Computed values

HfSiO4 (I41/amd), B on Si's site next to F on O's site, charge 0, atom: Hf with 7 O at 2.09 to 2.30 Å and 1 F at 2.21 Å, 2.2 Å from the defect by PBEsol ΔSCF on r2SCAN geometries (remark: such values missed their lab check, which had only other elements; the frozen core may make Hf's shifts 10 to 20% too large) => Hf 4f XPS chemical shift relative to the defect-free host 0.20 eV